Q: What does DFT-r2SCAN give for an O atom (bonded to 3 In and 1 Zn; 4.00 Å from the defect) at an O vacancy holding one H (charge -1; as H on metal; the missing O was bonded to 4 In; nearest metals In at 1.9 Å, In at 2.0 Å, In at 2.3 Å, In at 2.9 Å and Zn at 3.7 Å) in a-InZnO (In:Zn = 5:1) (remark: such values missed their lab check; a learned potential made the glass; it may ionize in a larger cell; metals trap two of the electrons, and in HSE06 such forms are almost never as stable as charge +1; the sign means little, as η is near 1)?
A: The ¹⁷O C_Q is -1.73 MHz and the EFG tensor asymmetry is 0.90.

Q: What does HSE06 on r²SCAN geometries give for an O atom (bonded to 1 In and 2 Ga; 2.56 Å from the defect) at an O vacancy with one H 2.9 Å away (charge -1; as H on metal; the missing O was bonded to 1 In and 2 Ga; the metals nearest to the vacant site are Ga at 1.4 Å, Ga at 1.6 Å, In at 2.2 Å, Ga at 2.8 Å and Ga at 3.5 Å) in amorphous In-Ga-Zn oxide (In:Ga:Zn = 2:3:1) (remark: such values missed their lab check; a learned potential made the glass; metals trap two of the electrons, and in HSE06 such forms are almost never as stable as charge +1)?
A: The ¹⁷O C_Q is 4.54 MHz.

Q: What does HSE06 on r²SCAN geometries give for an O atom (bonded to 2 In and 2 Ga; 3.52 Å from the defect) at an O vacancy with one H 2.7 Å away (charge -1; as H on metal; the missing O was bonded to 1 In and 2 Ga; the metals nearest to the vacant site are Ga at 0.8 Å, In at 2.3 Å, Ga at 2.8 Å, Ga at 3.2 Å and Ga at 3.5 Å) in amorphous In-Ga oxide (In:Ga = 1:2) (remark: such values missed their lab check; a learned potential made the glass; metals trap two of the electrons, and in HSE06 such forms are almost never as stable as charge +1)?
A: The ¹⁷O C_Q is 3.35 MHz.

Task: estimate the HSE06 on r²SCAN geometries result for an O atom (bonded to 2 In and 2 Zn; 4.00 Å from the defect) at interstitial H (charge -1; as a hydroxyl; nearest metals In at 2.6 Å, In at 2.8 Å, In at 2.8 Å, In at 2.8 Å and In at 3.2 Å) in a-InZnO (In:Zn = 2:1) (remark: such values missed their lab check; a learned potential made the glass; it may ionize in a larger cell; metals trap two of the electrons, and in HSE06 such forms are almost never as stable as charge +1; includes a lasting rearrangement of the glass).
Answer: ¹⁷O C_Q 5.11 MHz

Q: What does HSE06 on r²SCAN geometries give for an O atom (bonded to 3 Ga; 2.47 Å from the defect) at an O vacancy with one H 2.1 Å away (charge -1; as H on metal; the missing O was bonded to 3 Ga; the metals nearest to the vacant site are Ga at 1.7 Å, In at 1.7 Å, Ga at 2.7 Å, Ga at 3.3 Å and Ga at 3.4 Å) in a-InGaO (In:Ga = 1:1) (remark: such values missed their lab check; a learned potential made the glass; metals trap two of the electrons, and in HSE06 such forms are almost never as stable as charge +1; includes a lasting rearrangement of the glass)?
A: The ¹⁷O C_Q is 6.48 MHz.

Task: estimate the HSE06 on r²SCAN geometries result for an O atom (bonded to 2 In and 2 Ga; to 1 In and 2 Ga without the defect; 3.38 Å from the defect) at interstitial H (charge -1; as a hydroxyl; nearest metals Zn at 2.5 Å, In at 2.6 Å, In at 2.6 Å, Ga at 2.6 Å and In at 2.9 Å) in amorphous In-Ga-Zn oxide (In:Ga:Zn = 3:1:1) (remark: such values missed their lab check; a learned potential made the glass; metals trap two of the electrons, and in HSE06 such forms are almost never as stable as charge +1; includes a lasting rearrangement of the glass; the sign means little, as η is near 1).
Answer: ¹⁷O C_Q 4.19 MHz

Q: What does DFT-r2SCAN give for an O atom (bonded to 1 In and 3 Zn; 3.69 Å from the defect) at an O vacancy with one H 2.9 Å away (charge -1; as H on metal; the missing O was bonded to 4 Zn; the metals nearest to the vacant site are Zn at 1.5 Å, Zn at 1.6 Å, Zn at 1.8 Å, Zn at 2.3 Å and Zn at 3.2 Å) in amorphous In-Zn oxide (In:Zn = 1:2) (remark: such values missed their lab check; a learned potential made the glass; it may ionize in a larger cell; metals trap two of the electrons, and in HSE06 such forms are almost never as stable as charge +1)?
A: The ¹⁷O C_Q is -1.40 MHz and the EFG tensor asymmetry is 0.88.

Task: estimate the HSE06 on r²SCAN geometries result for an O atom (bonded to 3 Ga; 2.64 Å from the defect) (the higher in coupling of 2 such) at an O vacancy holding one H (charge +1; as H on metal; the missing O was bonded to 2 Ga and 1 Zn; nearest metals Zn at 1.7 Å, Ga at 1.8 Å, Ga at 3.1 Å, Ga at 3.3 Å and Ga at 3.3 Å) in a-GaZnO (Ga:Zn = 2:1) (remark: such values missed their lab check; a learned potential made the glass).
Answer: ¹⁷O C_Q 5.56 MHz

Q: What does DFT-r2SCAN give for an O atom (bonded to 2 In, 1 Ga and 1 Zn; 3.20 Å from the defect) at an O vacancy holding one H (charge -1; as H on metal; the missing O was bonded to 3 In and 1 Zn; nearest metals In at 1.8 Å, In at 2.2 Å, Zn at 2.2 Å, In at 2.3 Å and Zn at 3.7 Å) in amorphous In-Ga-Zn-O (In:Ga:Zn = 2:1:2) (remark: such values missed their lab check; a learned potential made the glass; it may ionize in a larger cell; metals trap two of the electrons, and in HSE06 such forms are almost never as stable as charge +1)?
A: The ¹⁷O C_Q is 3.56 MHz and the EFG tensor asymmetry is 0.76.

Q: What does LAK on r²SCAN geometries give for an O atom (bonded to 2 Ga and 1 Zn; 3.89 Å from the defect) at interstitial H (charge -1; as a hydroxyl; nearest metals Zn at 2.5 Å, Ga at 2.5 Å, Ga at 2.6 Å, Ga at 2.6 Å and Ga at 2.8 Å) in a-GaZnO (Ga:Zn = 5:1) (remark: such values missed their lab check; a learned potential made the glass; metals trap two of the electrons)?
A: The ¹⁷O C_Q is 5.10 MHz.

Q: What does DFT-r2SCAN give for an O atom (bonded to 3 In and 1 Ga at 2.13 to 2.28 Å) in a-InGaO (In:Ga = 2:1) (quenched sample no. 6, free of defects) (remark: such values missed their lab check; a learned potential made the glass)?
A: The ¹⁷O C_Q is 1.65 MHz and the EFG tensor asymmetry is 0.58.

Task: estimate the HSE06 on r²SCAN geometries result for an O atom (bonded to 1 Ga and 2 Zn; 3.42 Å from the defect) at an O vacancy with one H 2.8 Å away (charge -1; as H on metal; the missing O was bonded to 1 Ga and 2 Zn; the metals nearest to the vacant site are Zn at 1.5 Å, Ga at 1.6 Å, Zn at 1.9 Å, Zn at 3.2 Å and Zn at 3.5 Å) in a-GaZnO (Ga:Zn = 1:5) (remark: such values missed their lab check; a learned potential made the glass; metals trap two of the electrons, and in HSE06 such forms are almost never as stable as charge +1).
Answer: ¹⁷O C_Q 4.31 MHz

Task: estimate the DFT-r2SCAN result for an O atom (bonded to 3 In and 1 Ga; 3.91 Å from the defect) at interstitial H (charge -1; as H on metal; nearest metals In at 1.7 Å, In at 2.0 Å, In at 3.0 Å, In at 3.3 Å and In at 3.4 Å) in a-InGaO (In:Ga = 3:1) (remark: such values missed their lab check; a learned potential made the glass; usually not the lowest form at this charge).
Answer: ¹⁷O C_Q -2.44 MHz and EFG tensor asymmetry 0.79

Task: estimate the DFT-r2SCAN result for an O atom (bonded to 2 In and 1 Ga at 1.80 to 2.31 Å) in amorphous In-Ga-Zn oxide (In:Ga:Zn = 4:1:1) (defect-free, quenched sample 6) (remark: such values missed their lab check; a learned potential made the glass).
Answer: ¹⁷O C_Q 2.08 MHz and EFG tensor asymmetry 0.58

Q: What does HSE06 on r²SCAN geometries give for an O atom (bonded to 3 In and 1 Ga; 3.10 Å from the defect) at an O vacancy (charge 0; the missing O was bonded to 1 In and 2 Zn; nearest metals Zn at 1.7 Å, Zn at 1.8 Å, In at 1.8 Å, In at 3.2 Å and Ga at 3.5 Å) in amorphous In-Ga-Zn-O (In:Ga:Zn = 3:1:2) (remark: such values missed their lab check; a learned potential made the glass)?
A: The ¹⁷O C_Q is 2.91 MHz.

Q: What does HSE06 on r²SCAN geometries give for an O atom (bonded to 2 In and 2 Zn; to 1 In and 2 Zn without the defect; 3.47 Å from the defect) at an O vacancy (charge +2; the missing O was bonded to 2 In and 2 Zn; nearest metals In at 2.2 Å, Zn at 2.3 Å, Zn at 2.5 Å, In at 2.7 Å and Zn at 2.9 Å) in a-InZnO (In:Zn = 1:1) (remark: such values missed their lab check; a learned potential made the glass; includes a lasting rearrangement of the glass)?
A: The ¹⁷O C_Q is -1.06 MHz.

Task: estimate the DFT-r2SCAN result for an O atom (bonded to 1 In, 1 Ga and 2 Zn at 1.87 to 2.16 Å) in amorphous In-Ga-Zn oxide (In:Ga:Zn = 1:1:4) (defect-free, quenched sample 5) (remark: such values missed their lab check; a learned potential made the glass).
Answer: ¹⁷O C_Q -2.41 MHz and EFG tensor asymmetry 0.72

Q: What does HSE06 on r²SCAN geometries give for an O atom (bonded to 3 Ga at 1.89 to 1.94 Å) in amorphous In-Ga oxide (In:Ga = 1:5) (defect-free, quenched sample 5) (remark: such values missed their lab check; a learned potential made the glass)?
A: The ¹⁷O C_Q is 3.98 MHz.

Task: estimate the HSE06 on r²SCAN geometries result for an O atom (bonded to 2 Ga and 1 Zn; 3.79 Å from the defect) at an O vacancy (charge +2; the missing O was bonded to 2 Ga and 1 Zn; nearest metals Ga at 1.9 Å, Zn at 2.6 Å, Ga at 2.6 Å, Ga at 3.3 Å and Zn at 3.4 Å) in amorphous In-Ga-Zn-O (In:Ga:Zn = 1:3:2) (remark: such values missed their lab check; a learned potential made the glass).
Answer: ¹⁷O C_Q 6.06 MHz

Q: What does HSE06 on r²SCAN geometries give for an O atom (bonded to 4 In at 2.09 to 2.35 Å) in amorphous In-Ga-Zn oxide (In:Ga:Zn = 5:1:6) (defect-free, quenched sample 6) (remark: such values missed their lab check; a learned potential made the glass)?
A: The ¹⁷O C_Q is 3.35 MHz.

Q: What does HSE06 on r²SCAN geometries give for an O atom (bonded to 3 In and 1 Zn; 3.13 Å from the defect) at interstitial H (charge -1; as H on metal; nearest metals Zn at 1.7 Å, Zn at 1.8 Å, Zn at 2.4 Å, Zn at 3.0 Å and Zn at 3.3 Å) in a-InZnO (In:Zn = 1:3) (remark: such values missed their lab check; a learned potential made the glass; it may ionize in a larger cell; usually not the lowest form at this charge)?
A: The ¹⁷O C_Q is 2.26 MHz.

Q: What does DFT-r2SCAN give for an O atom (bonded to 2 In and 2 Ga at 1.85 to 2.63 Å) in amorphous In-Ga-Zn-O (In:Ga:Zn = 3:2:1) (quenched sample no. 3, free of defects) (remark: such values missed their lab check; a learned potential made the glass)?
A: The ¹⁷O C_Q is 3.90 MHz and the EFG tensor asymmetry is 0.57.

Task: estimate the LAK on r²SCAN geometries result for an O atom (bonded to 1 Ga and 3 Zn; to 1 Ga and 2 Zn without the defect; 3.00 Å from the defect) at interstitial H (charge -1; as H on metal; nearest metals Ga at 1.5 Å, Ga at 2.6 Å, Zn at 2.9 Å, Zn at 3.0 Å and Ga at 3.1 Å) in amorphous Ga-Zn oxide (Ga:Zn = 1:2) (remark: such values missed their lab check; a learned potential made the glass; usually not the lowest form at this charge; includes a lasting rearrangement of the glass).
Answer: ¹⁷O C_Q -2.85 MHz

Q: What does HSE06 on r²SCAN geometries give for an O atom (bonded to 1 In, 1 Ga and 1 Zn; 3.87 Å from the defect) at interstitial H (charge -1; as a hydroxyl; nearest metals Ga at 2.4 Å, Ga at 2.7 Å, In at 2.8 Å, In at 3.0 Å and Ga at 3.1 Å) in amorphous In-Ga-Zn oxide (In:Ga:Zn = 1:4:1) (remark: such values missed their lab check; a learned potential made the glass; metals trap two of the electrons, and in HSE06 such forms are almost never as stable as charge +1)?
A: The ¹⁷O C_Q is 5.45 MHz.